First-principles data

Task: estimate the DFT (r2SCAN) result for Ho5YN4 (holmium yttrium nitride) (P-3m1).
Answer: volume 17.9 Å³/atom

Task: estimate the DFT (r2SCAN) result for CaMgS2 (calcium magnesium sulfide) (R-3m).
Answer: calculated band gap 3.20 eV

Q: What does DFT (r2SCAN) give for the (203) surface plane of Th3RuAsO5 (P4/nmm)?
A: The work function is 2.67 eV.

Q: What does G0W0 from r2SCAN give for SbPO4 (P2_1/m) (gap: G0W0)?
A: The calculated least direct gap by G0W0, before the exciton is 7.00 eV.

Task: estimate the DFT (r2SCAN) result for AlSI (P2_13).
Answer: volume 32.7 Å³/atom

Task: estimate the DFT (r2SCAN) result for the (013) surface plane of La2BiSbO4Se2 (Amm2).
Answer: surface energy 0.70 J/m2

Task: estimate the DFT (r2SCAN) result for NaTmF4 (sodium thulium fluoride) (P3).
Answer: volume 11.5 Å³/atom

Q: What does DFT (r2SCAN) give for Rh3B2 (rhodium boride) (R-3c) (spin-orbit: if heavy)?
A: The phonon-limited resistivity at 300 K along the best direction in r2SCAN, with any correction for spin-orbit coupling is 14.80 μΩ cm, the ratio of the highest to the lowest resistivity by direction in r2SCAN, with any correction for spin-orbit coupling is 1.04, the phonon-limited resistivity at 77 K by Ziman's formula in r2SCAN, with any correction for spin-orbit coupling is 2.42 μΩ cm, the rise of the phonon-limited resistivity with temperature at 300 K in r2SCAN, with any correction for spin-orbit coupling is 0.383 % per K, the Drude lifetime of the electrons at 300 K is 16.9 fs and the plasma energy in r2SCAN is 4.39 eV.

Q: What does DFT (r2SCAN) give for the (120) surface of LuAlO3 (Pnma)?
A: The surface energy is 1.91 J/m2.

Q: What does DFT (r2SCAN) give for the (212) surface plane of FeGa2Al intermetallic (P-42_1m) (NSP calculation) (remark: may be polar)?
A: The surface energy is 1.68 J/m2.

Q: What does hybrid DFT (HSE06) give for orthorhombic Ba2SiO4 (Pnma) (temperature: 300)?
A: The lattice thermal conductivity along c at 300 K by the Boltzmann equation in HSE06 is 0.75 W/(m K).

Q: What does DFT (r2SCAN) give for ZrNb2C3 (zirconium niobium carbide) (P4/nmm) (spin-orbit: if heavy)?
A: The logarithmic mean energy of the phonons that couple in r2SCAN, with any correction for spin-orbit coupling is 20.7 meV, the London penetration depth without defects is 48 nm, the coherence length without defects in r2SCAN, with any correction for spin-orbit coupling is 29 nm, the spread of the superconducting gap over the Fermi surface in r2SCAN, with any correction for spin-orbit coupling is 69 % and the product of λ and the phonons' mean square energy in r2SCAN, with any correction for spin-orbit coupling is 1275 meV².

Task: estimate the DFT (r2SCAN) result for Ag2ZnSiO4 (C222_1).
Answer: net magnetic moment 0.00 μB/atom

Q: What does DFT (r2SCAN) give for the (101) surface plane of LaHoTi2O5S2 (I4mm)?
A: The surface energy is 1.01 J/m2.

Task: estimate the r2SCANh result for ZnTiMoO6 (R3).
Answer: formation energy -2.33 eV/atom

Q: What does hybrid DFT (HSE06) give for TaIrBe2 intermetallic (F-43m)?
A: The formation energy is -0.42 eV/atom.

Task: estimate the DFT (r2SCAN) result for CaAs2O6 (P6_3/mcm).
Answer: density 4.58 g/cm³, energy above competing phases -70 meV/atom and cohesive energy 4.70 eV/atom

Q: What does ensemble Monte Carlo (on r2SCAN's valleys corrected by HSE06, with an input set by hand) give for MgSnP2 (I-42d) (bands: hse06, direction: fastest, kelvin: 600, field: 100, length: 50, height: 0.6) (remark: with an input chosen by hand)?
A: The mean velocity of electrons over their first 50 nm at 100 kV/cm and 600 K is 1.93 10⁷ cm/s and the electron mobility along the field by Monte Carlo at 600 K is 460 cm²/(V s).

Task: estimate the r2SCAN's bands fitted to HSE06's (with spin-orbit coupling) result for Ag2GeTe2Se (Cmc2_1) (temperature: 600, bands: hse06, carriers: holes, doping: 19).
Answer: band gap of the bands used, in HSE06 with spin-orbit coupling 0.53 eV

Task: estimate the DFT (r2SCAN) result for the (110) surface plane of La4ThPo5 (I4/m).
Answer: work function 2.72 eV

Q: What does r2SCAN+rVV10 give for HgCd3Se4 (mercury cadmium selenide) (Pmn2_1)?
A: The net magnetic moment is 0.00 μB/atom.

Task: estimate the r2SCAN+rVV10 result for InBi (P4/nmm).
Answer: bulk modulus 36 GPa

Q: What does G0W0 from r2SCAN, with spin-orbit coupling where it matters, averaged at 300 K, over all directions give for Tl3NbS4 (I-43m)?
A: The mean electron mass by G0W0 is 1.67 mₑ.

Task: estimate the r2SCAN+rVV10 result for Gd2FeIrB4 (gadolinium iron iridium boride) (P2_1/m) (remark: the magnetic order is undecided).
Answer: net magnetic moment 1.58 μB/atom

Task: estimate the hybrid DFT (HSE06) result for K4Pd2TeSe2S (Pmm2).
Answer: calculated least direct gap 2.15 eV

Task: estimate the a learned potential, harmonic, on a structure that the potential relaxed and DFT didn't result for Ca2TiNbO6 (calcium titanium niobium oxide) (P2_1/c).
Answer: lowest optical phonon at Γ (negative if imaginary) by a learned potential 124 cm⁻¹, highest phonon at Γ without the LO shift by a learned potential 761 cm⁻¹, lowest phonon among the waves that double the cell (negative if imaginary) by a learned potential 89 cm⁻¹, most imaginary phonon (negative, or 0 if there is none) by a learned potential 0 cm⁻¹, top of the phonon spectrum by a learned potential 761 cm⁻¹ and mean phonon frequency by a learned potential 345 cm⁻¹

Task: estimate the DFT (r2SCAN) result for PtGeO4 (Cmmm).
Answer: density 9.07 g/cm³, energy above competing phases 41 meV/atom and cohesive energy 4.67 eV/atom

Task: estimate the r2SCAN, from the optical spectrum result for Mo2C8O2NCl4 (Amm2).
Answer: plasma energy of the free electrons 3.46 eV

Q: What does hybrid DFT (HSE06) give for MnGeO4 (Pmmm)?
A: The calculated band gap is 2.30 eV.

Q: What does r2SCAN+rVV10 give for NaMgPdAgSb2 (R3m)?
A: The least plasma energy over polarisations is 4.81 eV, the ratio of the second-greatest to the greatest of the three principal plasma energies is 1, the share of sunlight that a flat surface absorbs is 38 %, the transmittance of daylight through a film 10 nm thick is 86 %, the plasmonic quality −ε1/ε2 at 633 nm is 1.85 and the reflectance at 633 nm is 67 %.

Q: What does PBE0 give for rutile HfO2 (P42/mnm)?
A: The net magnetic moment is 0.00 μB/atom.

Q: What does r2SCAN+rVV10 give for MgGe4Se2 (R-3m)?
A: The formation energy is -0.49 eV/atom.